r²SCAN gives CaPt2In5 in Immm a DOS at the Fermi level of 0.29 per eV per atom.
r²SCAN predicts that DyAuPb in F-43m has a bulk elastic modulus of 82 GPa.
r²SCAN gives LiLa4AuO8 in Cmmm a mean atoms-in-molecules (AIM) basin volume for Li of 3.6 Å^3, a mean atoms-in-molecules (AIM) basin volume for La of 18.2 Å^3, a mean atoms-in-molecules (AIM) basin volume for Au of 18.0 Å^3 and a mean atoms-in-molecules (AIM) basin volume for O of 14.0 Å^3.
r²SCAN gives VRh5Ir6 in Immm a DOS at the Fermi level of 0.96 per eV per atom.
r²SCAN predicts that AgNO3 in R3c has a mean net atomic charge of Ag from Bader analysis of 0.80 e, a mean net atomic charge of N from Bader analysis of 0.88 e and a mean net atomic charge of O from Bader analysis of -0.56 e.
HSE gives Ag3PdCl8 in R-3m a maximum absolute local magnetic moment on Ag (atomic-sphere integration) of 0.19 Bohr magnetons and a maximum absolute local magnetic moment on Cl (atomic-sphere integration) of 0.15 Bohr magnetons.
r²SCAN gives Li3SrCuN2 in I4_1md an atomic volume of 13.5 Å^3/atom.
r2SCAN+rVV10 gives Cs2Co2PdSe4 in Fmmm a mean atoms-in-molecules (AIM) basin volume for Cs of 35.7 Å^3, a mean atoms-in-molecules (AIM) basin volume for Co of 14.8 Å^3, a mean atoms-in-molecules (AIM) basin volume for Pd of 21.0 Å^3 and a mean atoms-in-molecules (AIM) basin volume for Se of 29.9 Å^3.
HSE predicts that C10H6CuN4NiS4 in P4_2/mmc has a calculated minimum direct band gap of 1.61 eV.
r2SCAN+rVV10 shifted to the HSE06 gap predicts that C28H8F10S4 in P-1 has a RI at 589 nm (vibration direction 26° from b) of 1.61, an index of refraction at 28° to the a-axis for a wavelength of 589 nm of 2.21 and a n (λ = 589 nm, E at 17° to c) of 5.12.
r2SCAN+rVV10 predicts that V2Te9 in C2/c has an elastic shear modulus of 9.3 GPa, a Young's modulus of elasticity of 23.6 GPa, a Poisson coefficient of 0.28, a crystallographic density D_x of 5.97 g cm⁻³, a bulk modulus of elasticity of 16.4 GPa and a universal anisotropy index A^U of 2.5.
r²SCAN predicts that BaZnCm2S5 in I4/mcm has a VB1–VB2 splitting in the spin channel of the VBM of 0.10 eV.